According to DFT-r2SCAN, CuY4S3 (R-3m) has a weighted surface energy γ̄ (Wulff shape) of 0.84 J m⁻², a flatness of the minimum-surface-energy crystal shape of 1, an elongation of the equilibrium crystal shape of 1.02 and a formation energy at a particle size of 5 nm of -1.573 eV atom⁻¹. At the r²SCAN+rVV10 level, In4Se3S2 (C2/m) (remark: with most of the surface rearranged) shows a weighted surface energy γ̄ (Wulff shape) of 0.337 J m⁻², a percentage area of the main crystallographic form in the equilibrium habit of 30 %, a flatness of the minimum-surface-energy crystal shape of 1.3, an elongation of the equilibrium crystal shape of 1.01, a degree of sphericity of the equilibrium crystal habit of 0.90 and a formation energy at a particle size of 5 nm of -0.554 eV atom⁻¹.